Calculated properties

Q: What does G0W0@ωB97X-D3(BJ)//ωB97X-D3(BJ) give for gaseous CoH (name: cobalt monohydride) (remark: not checked against measurements)?
A: The IE of occupied level 7, numbered from the top with degenerate levels merged is 11.4 eV.

Q: What does optB86b-vdW on r2SCAN geometries give for Fe solute in RuSi [Pm-3m, no. 221] (Δμ_i ≤ 0 and vacancy E_f ≥ 0 as the only bounds on the rich limits, no limits from other compounds) (remark: the same calculation in r2SCAN missed its lab check)?
A: The Ru-rich equilibrium activation enthalpy of diffusion via V_Si, with its most stable site as the zero of energy is 3.34 eV and the equilibrium activation energy for diffusion by the Si vacancy mechanism, relative to its most stable site (Si-rich limit) is 5.14 eV.

Q: What does PBEsol on HSE06 geometries give for a Si dangling bond (backed by three N) with Al in place of the Si (charge +2; 1.4 Å into the amorphous Si3N4 from the interface; nearest its centre are Al at 0.0 Å, N at 1.8 Å and N at 1.9 Å) in a stack of SiO2/Si3N4 interface (remark: atoms' shifts narrowly missed their lab check; one small model of the interface; atoms move off their sites)?
A: The initial-state O 1s binding energy shift due to the defect, for a single atom 3.4 Å from the defect centre is 1.10 eV and the initial-state Si 2p binding energy shift due to the defect, for a single atom 3.5 Å from the defect centre is 1.65 eV.

Q: What does LAK on r2SCAN geometries give for an O atom (bonded to 2 Ga and 1 Zn; 3.56 Å from the defect) at an O vacancy with one H 2.6 Å away (charge -1; as H on metal; the missing O was bonded to 3 Ga; the metals nearest to the vacant site are Ga at 1.4 Å, Ga at 1.6 Å, Ga at 2.2 Å, Ga at 3.4 Å and Zn at 3.4 Å) in non-crystalline Ga-Zn oxide of metal composition Ga:Zn = 2:1 (remark: such values missed their lab check; a learned potential made the glass; metals trap two of the electrons)?
A: The ¹⁷O quadrupolar coupling constant C_Q is 4.55 MHz.

Q: What does harmonic transition-state theory on RPBE//rev-vdW-DF2 give for the reaction WH2(cyclo[CCHCHCHCH])(Cp)* → WH2(Cp)* + cyclo[CCHCHCHCH]* on W(110) (remark: an adsorbate's ring lies on the surface, and has nearly left its metal)?
A: The log10 of the forward rate constant in s⁻¹ at 200 °C is 3.5, the log10 of the forward rate constant in s⁻¹ at 300 °C is 5.3 and the log10 of the forward rate constant in s⁻¹ at 400 °C is 6.5.

Q: What does HSE06 on r2SCAN geometries give for a Ga atom (neighbours O at 1.81, 1.82, 1.83 and 1.88 Å; nearest metal Zn at 3.12 Å; 2.46 Å from the defect) at interstitial H (charge +1; as a hydroxyl; nearest metals Zn at 2.5 Å, Ga at 2.5 Å, Ga at 2.5 Å, Ga at 2.6 Å and Zn at 2.8 Å) in non-crystalline Ga-Zn oxide of metal composition Ga:Zn = 1:1 (remark: such values missed their lab check; a learned potential made the glass; includes a lasting rearrangement of the glass)?
A: The NQCC C_Q for Ga-71 is -8.6 MHz and the quadrupolar asymmetry parameter η_Q is 0.59.

Task: estimate the r²SCAN result for an ordered alloy with indium at a site fraction x = 1/4 on the gallium sublattice of GaN [P6_3mc, no. 186] (wurtzite phase, neutral P3m1 Ga3InN4 cell with complete (0001) layers of In, sheared on the (10-10) plane in the [-12-10] direction, remaining stresses relaxed to zero).
Answer: τ_true(γ = 21%) 15.0 GPa, τ_true(γ = 24.5%) 15.8 GPa, τ_true(γ = 28%) 15.8 GPa, τ_true(γ = 29.8%) 15.6 GPa and τ_true(γ = 31.5%) 15.1 GPa

Task: estimate the r²SCAN result for KTaO3 [Pm-3m, no. 221] (cubic perovskite-type, shear loading on the (110)[1-10] system, other σ_ij = 0) (remark: not checked against measurements; in r2SCAN an instability sets in before the peak).
Answer: engineering shear strain γ at the ideal shear strength 28 %

Q: What does HSE give for a Pt_Mg center in rocksalt MgO (charge -1, spin 1/2, about D4h symmetry, nucleus: Mg with 6 O at 1.99 to 2.12 Å, 4.23 Å from the atom with the most spin, mean of 4 alike) (remark: the isotropic part lacks core polarization)?
A: The A_iso(²⁵Mg) is -4.28 MHz and the anisotropic ²⁵Mg hyperfine coupling constant b (A∥ = a + 2b) is -0.36 MHz.

Task: estimate the ωB97M-V//ωB97X-D3(BJ) result for gaseous HfCl3(hmds) (name: (bis(trimethylsilyl)amido)trichlorohafnium).
Answer: energy of the optimised cation relative to the vertically ionised molecule -0.59 eV and change in anion energy upon geometry optimization from the neutral structure -0.74 eV

Task: estimate the HSE result for a regular Al-O bond near the Al2O3/4H-SiC(0001) interface (1.3 Å into the amorphous Al2O3 from interface 1, the Si face, (0001), of 4H-SiC against Al2O3, total charge 0, reaction: Al-O + H2 → Al-H + H-O) (remark: one path at one site in one model; the bonds that change differ from those named; not checked against measurements).
Answer: ΔE‡ (forward) 1.24 eV, reverse energy barrier 0.43 eV and reaction energy (negative = exothermic) 0.82 eV

Task: estimate the r2SCAN on r2SCAN+rVV10 geometries result for the adsorbed product of the step MoO2Cl2 → MoO2Cl* + Cl* on bare cubic TaN(100), distorted (coverage 0.65 per nm²) (remark: the thin slab distorts; the surface is metastable, as it has a lower form; the program warned about the relaxation's electronic state; the product may have lower forms).
Answer: work function (WF) of the surface with the adsorbed species 4.53 eV

Task: estimate the r2SCAN on HSE06 geometries result for the Sc_Al-S_N associate in 2H-AlN (charge 0, spin 1/2, about Cs symmetry, nucleus: Al with 4 N at 1.84 to 1.91 Å, 3.1 Å from the atom with the most spin, mean of 2 alike) (remark: the sign means little, as η is near 1).
Answer: ²⁷Al C_Q -3.67 MHz

Task: estimate the G0W0@ωB97X-D3(BJ)//ωB97X-D3(BJ) result for gaseous TaCl4(NC4H8) (name: tetrachloro(pyrrolidino)tantalum) (remark: not checked against measurements).
Answer: IE of occupied level 19, numbered from the top with degenerate levels merged 17.4 eV, IE of occupied level 20, numbered from the top with degenerate levels merged 19.9 eV, IE of occupied level 21, numbered from the top with degenerate levels merged 20.3 eV, IE of occupied level 22, numbered from the top with degenerate levels merged 24.2 eV, IE of occupied level 23, numbered from the top with degenerate levels merged 24.2 eV and IE of occupied level 24, numbered from the top with degenerate levels merged 24.8 eV

Task: estimate the r2SCAN+rVV10 result for a Cl atom (in Cl5Si2; bonded to Si) of the adsorbed product of the step O-H* + Si2Cl6 → O-Si(SiCl3)Cl2* + HCl (SiCl3 = trichlorosilyl) on hydroxylated hexagonal La2O3(0001), with 10.0 OH per nm² (coverage 0.83 per nm²) (remark: one of several forms of this termination; the surface is metastable, as it has a lower form; the product may have lower forms).
Answer: d(Cl–Si) 2.17 Å and vertical distance above the highest heavy atom of the adsorbate-free surface 4.0 Å

Task: estimate the HSE06 on r2SCAN geometries result for an O atom (bonded to 3 In and 1 Zn; 2.60 Å from the defect) at an O vacancy with one H 4.0 Å away (charge +1; as H on metal; the missing O was bonded to 1 In and 2 Zn; the metals nearest to the vacant site are Zn at 1.8 Å, In at 2.2 Å, Zn at 2.3 Å, In at 2.8 Å and Ga at 3.1 Å) in amorphous InGaZnO4 (cooled at 270 K/ps) (remark: such values missed their lab check; a learned potential made the glass; includes a lasting rearrangement of the glass).
Answer: ¹⁷O quadrupolar coupling constant C_Q 1.93 MHz

Task: estimate the r²SCAN result for the Mg_Ga-As_Ga associate in zincblende GaAs (charge -1, atom: As with 4 As at 2.50 to 2.62 Å, part of the defect).
Answer: QTAIM atomic charge of As in the ground state 0.22 e and As Bader charge variation ΔQ with respect to the perfect lattice 0.89 e

Task: estimate the r²SCAN result for H interstitial in an amorphous In-Ge mixed oxide (In:Ge = 5:1 by moles of metal) (in charge state -1, bonded as H–O(In)3 with O–In distances 2.22, 2.24, 2.43 Å, next O 1.68 Å from H) (remark: a learned potential made the glass; this method's wavenumbers just missed their lab check).
Answer: harmonic O-H stretching frequency 3090 1/cm, O-H bond length 0.995 Å and net Bader charge of H 0.61 e

Q: What does a mean-field microkinetic model on optB88-vdW//rev-vdW-DF2 (worse than guessing on published processes) give for thermal atomic layer deposition of nickel on Ni(111) from allyl(cyclopentadienyl)nickel and then O2 (doses: 10 Pa for 2 s then 100 Pa for 10 s, with 5 s purges) (remark: this model missed its lab check; the growth of metal is probably false, as such processes give oxides; the model has no sink for the precursor's carbon, so any that stays limits growth; saturation is unsure, as dense layers rebuild the surface; no growth of Ni, with solid C favoured; that may be false, as this functional puts deposition too far uphill)?
A: The net Ni gain per ALD cycle at a substrate temperature of 100 °C is 0.00 atoms/nm² and the net Ni gain per ALD cycle at a substrate temperature of 200 °C is 0.00 atoms/nm².

Task: estimate the r2SCAN+rVV10 result for an isolated S adatom on a 1T-ZrS2 monolayer (remark: this method missed its lab check on barriers).
Answer: surface migration energy by the hopping mechanism, easiest direction 0.611 eV

Q: What does r2SCAN+rVV10 give for the reaction Si-O + H2S → Si-SH + H-O of one molecule with one Si-O bond in amorphous La2Si2O7 (at one 1.58 Å bond picked for a low product, with the attacked Si bonded to 4 O, and the leaving O to 1 Si and 2 La at angles of 103° and 147° to the bond) (remark: this method missed its lab check on reaction energies; a learned potential made the glass; other bonds change too; the search is unsure in glasses with a metal; the molecule falls apart with no barrier; the attacked bond doesn't fully break)?
A: The Gibbs energy of reaction Δ_rG (25 °C, all partial pressures 1 bar) is 1.22 eV, the Gibbs energy of reaction Δ_rG (400 °C, all partial pressures 1 bar) is 1.90 eV and the Gibbs energy of reaction Δ_rG (900 °C, all partial pressures 1 bar) is 2.76 eV.

Task: estimate the B3LYP-D4/C-PCM result for the first transition state in the aqueous cleavage of the Si-O bond of Si(NH2)3-OSiH3 (a cluster model of silicon oxynitride) by F⁻ with NH4⁺ (3 further explicit waters, etchant at 1 mol/L, its parts already together, associative path; at this point: Si-O forms and H transfer).
Answer: Si–O distance to the leaving group 1.629 Å, imaginary frequency (absolute value) 46 1/cm, interatomic distance r(Si-O) for the developing bond 2.652 Å and ∠(forming bond, bond to LG) 82 °

Task: estimate the RPBE result for a single Mn adatom on Ta(100) (remark: the same calculation in r2SCAN+rVV10 missed its lab check on metal adatoms; functionals disagree on its spin).
Answer: adsorption energy referenced to the isolated gas-phase atom (negative if bound) -3.169 eV

Task: estimate the HSE06 on r2SCAN geometries result for an O atom (bonded to 3 In and 1 Zn; 3.13 Å from the defect) at an O vacancy (charge 0; the missing O was bonded to 3 In and 1 Zn; nearest metals Zn at 1.6 Å, In at 2.0 Å, In at 2.0 Å, In at 2.9 Å and In at 3.1 Å) in non-crystalline In-Zn oxide of metal composition In:Zn = 1:1 (remark: such values missed their lab check; a learned potential made the glass).
Answer: ¹⁷O quadrupolar coupling constant C_Q -0.87 MHz

Q: What does ωB97M-V/C-PCM//B3LYP-D4 give for the Si-H cleavage reaction between the F⁻ anion and silicon in aqueous media (cluster model: Si(SiH3)3-H) (explicit solvation by 6 further H2O, 1 mol dm⁻³ etchant, by an associative mechanism) (remark: this method missed its lab check; the change with temperature is unreliable)?
A: The log10 of the reaction rate per bond in 1/s from the Eyring equation at 80 °C with 1 M etchant is -6.0.

Task: estimate the HSE result for the S_O-P_Si associate in quartz (SiO2) [P3_221, no. 154] (lowest-energy structure taken separately for each charge) (remark: not checked against measurements).
Answer: lowest principal value of the defect elastic dipole, q = -1, Fermi energy at the valence-band maximum (expansion positive) 3.6 eV, elastic dipole tensor, middle principal component, q = -1, E_F at VBM, positive if the defect expands the lattice 7.0 eV and largest principal value of the elastic dipole tensor in charge state -1 with the Fermi level at the VBM (positive for lattice expansion) 10.5 eV

Q: What does rev-vdW-DF2 give for the reaction Al(N(CH3)2)2(Cp)* → Al(N(CH3)2)2* + (Cp)* on Al/Cu-terminated θ-CuAl2(101) (remark: the saddle has no imaginary mode on a rigid slab)?
A: The Al–C distance in the transition state, breaking bond is 3.31 Å, the net atomic Bader charges summed over the adsorbate in the transition state is -0.74 e and the ZPE correction to the forward barrier is -0.03 eV.

Task: estimate the DFT-LDA result for the tetragonal (P42/nmc) phase of ZrO2 doped with Pr on 12.5% of cation sites, with 3.12% of the O sites vacant for charge compensation (σ = 0, single SQS configuration, Zr28Pr4O62) (remark: not checked against measurements).
Answer: shortest axis of the pseudocubic unit cell 5.096 Å, pseudocubic lattice parameter b_pc, with a_pc ≤ b_pc ≤ c_pc 5.100 Å and longest cell edge in the pseudocubic setting 5.122 Å

Task: estimate the r²SCAN result for an In atom (bonded to 6 O at 2.05 to 2.31 Å) in non-crystalline In-Ga oxide of metal composition In:Ga = 3:1 (defect-free, melt-quenched sample 7) (remark: such values missed their lab check, which had only other elements; a learned potential made the glass).
Answer: C_Q (e²qQ/h) of ¹¹⁵In 262 MHz and quadrupolar asymmetry parameter η_Q 0.44

Task: estimate the r²SCAN result for interstitial O near the interface of Hf0.5Zr0.5O2/SiO2 on Si(001) (1.9 Å into the amorphous Hf0.5Zr0.5O2 from interface 2, the first interface of SiO2 with Hf0.5Zr0.5O2, bonded to 2 Hf + 1 O at charge 0, bonded to 2 Hf + 1 Zr at charge -2, Fermi level at the VBM of Si, against O2 molecules) (remark: one site in one model; not checked against measurements).
Answer: E_f (q = 0) 0.37 eV and E_f (q = -2) -3.11 eV

Q: What does r²SCAN give for an In atom (bonded to 6 O at 2.07 to 2.65 Å) in amorphous In-Ga oxide (In:Ga = 2:1) (defect-free, quenched sample 5) (remark: such values missed their lab check, which had only other elements; a learned potential made the glass)?
A: The C_Q (e²qQ/h) of ¹¹⁵In is 322 MHz and the quadrupolar asymmetry parameter η_Q is 0.37.

Q: What does r²SCAN give for Co interstitial in a-Nb2O5 (total cell charge +2, mean over cells of the lowest-energy site) (remark: a learned potential made the glass)?
A: The q_Bader(Co) is 1.42 e and the total magnetization is 3 μ_B.